Computed values

Fe on Zr's site in monoclinic ZrO2 (P21/c) (net spin 4 μB at charge 0 and 5 μB at charge -1) was studied in HSE06 (remark: the spin is unsure; such values missed their lab check), where its energy of the effective phonon mode at charge 0, 1D configuration coordinate for the 0/-1 transition equals 34 meV, its Franck–Condon relaxation energy in charge state -1 after a vertical transition from charge state 0 equals 1.25 eV, its S_HR in charge state -1, from the geometry of charge state 0 equals 31, its energy of the effective phonon mode at charge -1, 1D configuration coordinate for the 0/-1 transition equals 35 meV and its emission FWHM at 0 K for electron capture in charge state 0 equals 0.61 eV. Within DD-r2SCAN, the B_Ga–Be_Ga pair in hexagonal gallium mononitride (net spin 1 μB at charge 0 and 0 μB at charge -1) (remark: the pair isn't bound at some charges; such values missed their lab check) is found to have an energy of the effective phonon mode at charge 0, 1D configuration coordinate for the 0/-1 transition of 41 meV, a Franck–Condon relaxation energy in charge state -1 after a vertical transition from charge state 0 of 1.04 eV, a S_HR in charge state -1, from the geometry of charge state 0 of 24, an energy of the effective phonon mode at charge -1, 1D configuration coordinate for the 0/-1 transition of 39 meV and an emission FWHM at 0 K for electron capture in charge state 0 of 0.44 eV.